{"formula": "NiVSe2", "sg": "P21/m", "xc": "r²SCAN", "⟨V_Bader⟩(Ni) [Å3]": 12.7, "⟨V_Bader⟩(V) [Å3]": 10.8, "⟨V_Bader⟩(Se) [Å3]": 25.0}
{"formula": "cubic Ca5Ni6Ge6", "sg": "Im-3m, #229", "xc": "r²SCAN", "⟨V_Bader⟩(Ca) [Å3]": 13.3, "⟨V_Bader⟩(Ni) [Å3]": 16.0, "⟨V_Bader⟩(Ge) [Å3]": 23.2}